[HSE06 hybrid DFT] (10-10)-oriented PoZr surface (P6_3/mmc, hexagonal), 9.8-Å-thick slab: computed bandgap = 0.00 eV
[HSE03] CsHNaP (P3m1, trigonal), Ge dopant on a P site (Ge_{P}), 11.1% Ge substitution: M_tot per cell = 1 μB, largest on-site spin moment = 0.275 μB